First-principles data

## a rearranged form of bare monoclinic ZrO2(001), after replacing 5.6 O per nm² by 2 Cl each, 1.07 nm² cell
r2SCAN+rVV10 results
remark: a rebuilt layer, which a real surface needn't reach; from a provisional projection
mean Zr–O back-bond ICOHP on the unmodified surface (bonds that stay intact, surface Zr later lifted and bonded to 6 added Cl): -5.85 eV
average ICOHP of the intact Zr–O back bonds after modification for a lifted surface Zr atom bonded to 6 added Cl: -5.26 eV

## F-substituted rutile SnO2(110) (initially bare, 3.1 O/nm² replaced, 2 F per O), 1.29 nm² surface cell
r2SCAN+rVV10 results
remark: from a provisional projection; sensitive to the slab's thickness
mean ICOHP of the intact Sn–O back bonds before modification, for surface Sn bonded to 1 F of the added atoms: -4.66 eV
mean ICOHP of the intact Sn–O back bonds after modification, for surface Sn bonded to 1 added F: -4.62 eV